crystal & case & theory & remark & result \\
\hline
the reaction Al(Me-amd)Cl2* → Al(Me-amd)Cl* + Cl* on Al/Co-terminated CoAl(110) & Me-amd: N,N'-dimethylacetamidinate & rev-vdW-DF2 & this method missed its lab check; close to its periodic image, so may depend on the cell's size & activation barrier from the adsorbed reactant 0.21 eV; energy of the transition state relative to the gas-phase reactant -1.81 eV \\
amorphous multicomponent oxide with In, Ga and Zn cations in a mole ratio of 1:1:4 & Zn atom (neighbours O at 1.92, 1.95 and 1.96 Å; nearest metal Ga at 2.70 Å; 1.92 Å from the defect) at an O vacancy (charge +1; the missing O was bonded to 1 In and 2 Zn; nearest metals Zn at 1.8 Å, In at 1.9 Å, Zn at 1.9 Å, Zn at 2.9 Å and In at 3.0 Å) & DFT-r2SCAN & a learned potential made the glass; this form is never the stable one in HSE06 & net s spin on the atom (in its PAW sphere) 0.009 electrons; net p spin on the atom (in its PAW sphere) 0.025 electrons; net d spin on the atom (in its PAW sphere) 0.018 electrons \\
first intermediate in the aqueous cleavage of the Si-Si bond of SiH(SiH3)2-SiH3 (a cluster model of silicon) by water (helped by F⁻) & 3 further explicit waters, etchant at 1 mol/L, associative path; at this point: adduct & B3LYP-D4/C-PCM & - & Si-Si distance (bond to the leaving group) 2.343 Å; Si-O distance (new bond) 1.871 Å; angle between the new bond and the bond to the leaving group 96 degrees \\
(2×1)-reconstructed Si(100) surface with each dimer atom capped by a single H & etch step (*Si)2(*SiH)Si(OH) + H2O(g) + NH3(g) → (*Si)(*SiH)Si(OH)2 + *SiH + NH3(g) (H2O breaking the Si-Si back bond, with NH3 as the proton's relay), A$_{cell}$ = 1.18 nm² & rev-vdW-DF2//r2SCAN+rVV10 & r2SCAN+rVV10 missed its lab check on barriers; a higher saddle may lie on the way; the saddle covers only a later part of the step & activation barrier (from the adsorbed state) 1.42 eV; transition-state energy (relative to the separated reactants) 0.38 eV \\
the second intermediate in the aqueous cleavage of the Ti-O bond of Ti(OH)3-OTi(OH)3 (a cluster model of TiO2) by HF2⁻ with NH4⁺ & 3 further explicit waters, etchant at 1 mol/L, its parts already together, a path on which the metal first binds the new group; at this point: with the bond whole and a new group other than water on the metal & ωB97M-V/SMD//B3LYP-D4 & - & Ti-O Wiberg bond order (bond to the leaving group) 0.59; intrinsic atomic orbital charge on the central Ti 1.46 e; intrinsic atomic orbital charge on the leaving O -0.74 e \\
SrTiO$_3$ (perovskite, 4 f.u. cell, 1 La in place of Sr, 1 Al in place of Ti) & lowest arrangement found, (111) film at +2% biaxial strain, space group P1, pseudocubic axes a ≤ b ≤ c, single domain at 0 K and fixed strain & DFT (LDA) & the same calculation in r2SCAN+rVV10 missed its lab check; functionals disagree on how polar it is; for one orientation of the dopants; the cell is polar, so this may be a frozen ferroelectric's response; omits the quantum motion that keeps real SrTiO3 non-polar & mean static permittivity 162; static permittivity normal to the film 122; static permittivity along a 154; static permittivity along b 258; static permittivity along c 74.8 \\
Ge dangling-bond centre with two Ge and one Si neighbours near the interface of SiO$_2$ and relaxed Si$_{0.25}$Ge$_{0.75}$(001) & 0.5 Å into the Si0.25Ge0.75 from interface 2, total charge 0, reaction: Ge• + H2 → Ge-H + H & RPBE + transition-state theory with a kT/h prefactor & one path at one site in one model; the released atom ends up bonded, not free; the same calculation in HSE06 missed its lab check & log10 of the zero-point-corrected reverse rate per second (at 125 °C) 4.4; log10 of the zero-point-corrected reverse rate per second (at 400 °C) 8.1 \\
wurtzite GaN with Sr on 4.17% of the cation sites and Hf on 4.17% of the cation sites & stress-free, one quasi-random Ga44Sr2Hf2N48 cell & r2SCAN+rVV10 & - & mean Born effective charge of Ga (perpendicular to c) 2.66 e; mean Born effective charge of Ga (along c) 2.79 e; mean Born effective charge of Sr (perpendicular to c) 2.30 e; mean Born effective charge of Sr (along c) 2.41 e; mean Born effective charge of Hf (perpendicular to c) 3.49 e; mean Born effective charge of Hf (along c) 4.08 e \\